compound & symmetry & theory & shear modulus [GPa] & modulus of elasticity in tension [GPa] \\
\hline
RbCdAs & Pnma & r2SCAN+rVV10 & 24 & 60 \\
TiMo3B8 & P21/m & r²SCAN & 227 & 544 \\
SnReCl$_{6}$ & P-3 & r2SCAN+rVV10 & 5 & 13 \\
Cu$_{3}$O$_{2}$ & I4$_{1}$/amd & r2SCAN+U & 36 & 99 \\